Computed values

Q: What does rev-vdW-DF2 give for the band of the Si-H stretch of SiH bonded to three Si (2 modes per cell) at the reacting site after the step Si-H* + RuCp2 → Si-Ru(C5H5)* + CpH on 2×1-reconstructed (100) face of silicon with one hydrogen atom chemisorbed on every dimer atom (1.2 nm² cell) (remark: the product may have lower forms)?
A: The intensity-weighted average harmonic wavenumber is 2062 cm^-1.

Task: estimate the r2SCAN+rVV10 result for the band of the O-H stretch of OH bonded to Hf (the 3rd highest in wavenumber of 3 such; one mode per cell) at the reacting site before the step Hf-O-H* + HfCl4 → Hf-O-HfCl3* + HCl (earlier: HfCl4 binds at O-H and loses Cl as HCl, then H2O replaces the grafted group's Cl with OH, releasing HCl (three times)) on (101) surface of α-cristobalite SiO2 with 4.9 Q³ silanols/nm² (1.6 nm² cell) (remark: such values missed their lab check in r2SCAN+rVV10).
Answer: harmonic frequency ω 3807 cm^-1, anharmonic frequency (Morse estimate) 3623 cm^-1 and harmonic frequency with H replaced by D 2771 cm^-1

Q: What does r2SCAN+rVV10 give for the band of the bend of NH bonded to two Si (the lower in wavenumber of 2 such; one mode per cell) at the reacting site before the step N-H* + SiMe3Cl → N-SiMe2Cl* + CH4 on β-Si3N4(0001) covered with NH2 (6.0 nm⁻²) and NH (6.0 nm⁻²) (1.5 nm² cell) (remark: such values missed their lab check in r2SCAN+rVV10; less sure, as it couples to atoms that were held)?
A: The harmonic frequency ω is 772 cm^-1.

Q: What does r2SCAN+rVV10 give for the band of the antisymmetric deformation of CH3 bonded to N (4 modes per cell) at the reacting site after the step O-H* + SiMe2(NMe2)2 → O-SiMe2(NMe2)* + HNMe2 on hydroxylated (-111)-oriented monoclinic HfO2 surface with 2.3 × 10¹⁴ terminal and 2.3 × 10¹⁴ bridging OH per cm² (1.3 nm² cell) (remark: such values missed their lab check in r2SCAN+rVV10; the product may have lower forms)?
A: The intensity-weighted average harmonic wavenumber is 1492 cm^-1 and the harmonic frequency with H replaced by D is 1074 cm^-1.